Q: What does DFT-LDA give for Mo3ReS7Se in P3m1 (under biaxial strain of +2% in the (0001) plane)?
A: The magnetic moment per atom is 0.0 Bohr magnetons per atom.

Q: What does r2SCAN meta-GGA give for CdHgS4Zn2 in Cm (at p = 3 GPa)?
A: The volume per atom is 22 Å³/atom.

Task: estimate the HSE06@PBE result for ferroelectric LN in R3c.
Answer: computed minimum vertical band gap 5.591 eV
Experimentally, it has a smallest direct gap of 4.0 eV (single crystal, 298 K, direct transition).

Task: estimate the r²SCAN+rVV10 result for CInSSc in P3m1.
Answer: volume per atom 21 Å³/atom

Q: What does LAK give for HgCr2S4 in Fd-3m?
A: The largest local spin magnetic moment μ_spin is 3.090 Bohr magnetons.
Measurements on HgCr2S4 (Fd-3m) find an ordered moment of 2.71 μB (for Cr, 4.2 K).

Task: estimate the DFT (PBEsol) result for LaLuO7Si2 in C2 (remark: doubtful).
Answer: direction-averaged hole mass m_h (harmonic mean) 1.923 m0

Task: estimate the DFT (PBEsol) result for half-Heusler FeSbTa.
Answer: volume per atom 17 Å³/atom

Task: estimate the DFT (PBEsol) result for BaFe4Se6Sr in Amm2 (moments aligned ferromagnetically).
Answer: magnetic moment per atom 0.9 Bohr magnetons per atom